DFT results

OH-terminated α-cristobalite SiO₂(101) bearing 4.9 single Si–OH groups per square nanometer, C atom (in a molecule with no bond to the surface; bonded to 3 H and C; C-C 1.52 Å) of intact adsorbed Hf(NEtMe)4, adsorption density 0.61 nm⁻² | PBEsol ΔSCF on r²SCAN+rVV10 geometries (remark: its lab check passed, but had no case like this; at best metastable, as a reacted form is lower) | carbon 1s ionisation energy referred to the adsorbate-free surface's vacuum level after calibration against a single measured line: 290.40 eV
hydroxylated m-HfO₂(1̄11) with terminal and bridging OH coverages of 2.3 and 2.3 nm⁻², C atom (bonded to 3 H and O) of intact adsorbed MeOH, adsorption density 0.76 nm⁻² | HSE06 ΔSCF on r²SCAN+rVV10 geometries (remark: its lab check passed, but had no case like this) | carbon 1s ionisation energy referred to the adsorbate-free surface's vacuum level after calibration against a single measured line: 291.62 eV